Q: What does r²SCAN give for MgNa2Cl4 (Pbam)?
A: The volume is 22.2 A^3/atom.

Task: estimate the vdW-DF-cx result for Be4TeSe3 (I-42m).
Answer: density ρ 4.51 g/cc and signed distance to the hull of all other phases (positive above) 23 meV atom⁻¹

Task: estimate the HSE06, with the vacuum from r2SCAN+rVV10 result for the (001) surface of Sc2O2ICl (Pmmn).
Answer: HSE06 E_vac − E_VBM at the most stable surface 6.55 eV and HSE06 electron affinity 3.39 eV

Q: What does our DFT code (PBEsol) give for Si(001) + 3 O + 1 H (structure 453823)?
A: The ΔE vs. initial structure is -6.26 eV.

Task: estimate the r2SCAN+rVV10 result for ScVSb (Cmcm) (remark: the magnetic order is undecided).
Answer: maximum local magnetic moment 1.62 μB, μ_0M_s 0.13 T and spin polarization ratio at the Fermi energy (absolute value) 8 %

Task: estimate the VASP (PBEsol with hybrid band edges) result for as-grown Si:B (B concentration 10^20 cm⁻³, growth at 1200 °C).
Answer: log10 of the p-type carrier density in 1/cm³ 20.00, log₁₀(compensating charge density/cm⁻³) 13.84 and dopant supersaturation 0.0277 eV

Q: What does r2SCAN+rVV10 give for TaNaO2 (P6_3/mmc)?
A: The total magnetic moment per atom is 0.00 μB/atom.

Q: What does r²SCAN give for KIr2B2H (P4/mmm)?
A: The density ρ is 8.07 g/cc, the signed distance to the hull of all other phases (positive above) is -89 meV atom⁻¹, the energy of cohesion is 5.33 eV per atom and the D(E_F) is 0.08 per eV per atom.